First-principles data

r²SCAN run on TaWGe [P-62m] finished: main component Vzz of the EFG tensor at Ta = 20.6 ×10²¹ V/m², quadrupole asymmetry parameter for tantalum = 0.65, absolute value of the nuclear quadrupole coupling constant of tantalum = 1581 MHz, highest pure quadrupole resonance frequency of tantalum = 324 MHz, main component Vzz of the EFG tensor at W = 7.94 ×10²¹ V/m², quadrupole asymmetry parameter for tungsten = 0.37
r²SCAN run on FeNi12As3 [P4/mmm, #123] finished: main component Vzz of the EFG tensor at Fe = 1.10 ×10²¹ V/m², quadrupole asymmetry parameter for iron = 0.00
r²SCAN run on Mo2Al8Si [C2/m, #12] finished: main component Vzz of the EFG tensor at Mo = 4.17 ×10²¹ V/m², quadrupole asymmetry parameter for molybdenum = 0.33, absolute value of the nuclear quadrupole coupling constant of molybdenum = 2.22 MHz, highest pure quadrupole resonance frequency of molybdenum = 0.651 MHz, main component Vzz of the EFG tensor at Si = -10.0 ×10²¹ V/m², quadrupole asymmetry parameter for silicon = 0.12
r²SCAN run on Y16Mg3Rh4Al [R3m, #160] finished: main component Vzz of the EFG tensor at Mg = -0.20 ×10²¹ V/m², quadrupole asymmetry parameter for magnesium = 0.85, absolute value of the nuclear quadrupole coupling constant of magnesium = 0.962 MHz, highest pure quadrupole resonance frequency of magnesium = 0.261 MHz, main component Vzz of the EFG tensor at Al = 0.21 ×10²¹ V/m², quadrupole asymmetry parameter for aluminum = 0.00
r²SCAN run on CrB-type YbSi [Cmcm, #63] finished: main component Vzz of the EFG tensor at Si = -2.88 ×10²¹ V/m², quadrupole asymmetry parameter for silicon = 0.79
r2SCAN+U run on Zn2CrTa2O8 [P-1, #2] finished: main component Vzz of the EFG tensor at Cr = -4.89 ×10²¹ V/m², quadrupole asymmetry parameter for chromium = 0.27, absolute value of the nuclear quadrupole coupling constant of chromium = 17.7 MHz, highest pure quadrupole resonance frequency of chromium = 8.98 MHz
r2SCAN+rVV10 run on SeF4 (selenium(IV) fluoride) [P2_12_12_1, #19] finished: main component Vzz of the EFG tensor at Se = -29.5 ×10²¹ V/m², quadrupole asymmetry parameter for selenium = 0.30
r2SCAN+rVV10 run on MgHg2Cl6 [P-1, #2] finished: main component Vzz of the EFG tensor at Mg = 0.89 ×10²¹ V/m², quadrupole asymmetry parameter for magnesium = 0.93, absolute value of the nuclear quadrupole coupling constant of magnesium = 4.27 MHz, highest pure quadrupole resonance frequency of magnesium = 1.14 MHz